Simulation summary

| Compound | Symmetry | Theory | Result |
|---|---|---|---|
| Mn₁₂Tb₂P₇ | P6̄ | r²SCAN | average volume per atom 14.2 Å^3/atom |
| LaIr2Ga5 | Immm | r²SCAN | average Bader volume per La atom 22.6 Å^3; average Bader volume per Ir atom 23.5 Å^3; average Bader volume per Ga atom 15.7 Å^3 |